## reaction Rh(EtCp)(CO)2* → Rh(cyclo[C(CHCH3)CHCHCHCH])(CO)2* + H* on Rh(111) precovered with 1.3 (EtCp) per nm², 1.57 nm² cell
harmonic transition-state theory on RPBE//rev-vdW-DF2 results
remark: may be too fast, as any rise to the separated fragments isn't counted
log10 of the forward rate constant in s⁻¹ (200 °C): 5.3
log10 of the forward rate constant in s⁻¹ (300 °C): 6.6
log10 of the forward rate constant in s⁻¹ (400 °C): 7.5
log10 of the reaction probability per collision from the gas (300 °C, if the layer doesn't block it): -3.8

## reaction Ru(C2H5)Cp(CO)2* → Ru(C2H5)(CO)2* + (Cp)* on Ru(10-15) precovered with 11.8 H per nm², 1.69 nm² cell
harmonic transition-state theory on rev-vdW-DF2 results
remark: this method missed its lab check on clean surfaces' barriers; the barrier may be too high, as the path starts above the reactants' lowest state; DFT didn't follow the whole path; may be too fast, as any rise to the separated fragments isn't counted
log10 of the forward rate constant in s⁻¹ (200 °C): 1.9
log10 of the forward rate constant in s⁻¹ (300 °C): 3.8
log10 of the forward rate constant in s⁻¹ (400 °C): 5.1
log10 of the reaction probability per collision from the gas (300 °C, if the layer doesn't block it): 0.0

## decomposition of surface-bound CH3CH2OH to surface-bound CH3CH2O and H on Ir(111) with 7.8 coadsorbed Cl atoms per nm², 1.03 nm² cell
harmonic transition-state theory on r2SCAN+rVV10//rev-vdW-DF2 results
remark: the same calculation in rev-vdW-DF2 missed its lab check on clean surfaces' barriers; the layer rearranges into a higher form than its reference, and a lower one may exist; the search may have missed a lower arrangement of the layer
log10 of the forward rate constant in s⁻¹ (200 °C): -2.0
log10 of the forward rate constant in s⁻¹ (300 °C): 0.6
log10 of the forward rate constant in s⁻¹ (400 °C): 2.4
log10 of the backward rate constant in s⁻¹ (300 °C, per site at unit coverages): 9.6
log10 of the reaction probability per collision from the gas (300 °C, if the layer doesn't block it): -9.1

## loss of one N atom from adsorbed N2O to the Mo(110) surface, leaving NO* and N*, at a (CH3)3CN precoverage of 2.9 per nm², 1.75 nm² cell
harmonic transition-state theory on RPBE//rev-vdW-DF2 results
remark: an adsorbed state may be short-lived; it may split as it lands
log10 of the forward rate constant in s⁻¹ (200 °C): 12.9
log10 of the forward rate constant in s⁻¹ (300 °C): 12.9
log10 of the forward rate constant in s⁻¹ (400 °C): 13.0

## decomposition of chemisorbed or physisorbed CH3NH to surface-bound CH2NH and H on Al/Ru-terminated RuAl(110)
harmonic transition-state theory on RPBE//rev-vdW-DF2 results
log10 of the forward rate constant in s⁻¹ (200 °C): 6.7
log10 of the forward rate constant in s⁻¹ (300 °C): 7.7
log10 of the forward rate constant in s⁻¹ (400 °C): 8.4
log10 of the backward rate constant in s⁻¹ (300 °C, per site at unit coverages): 5.3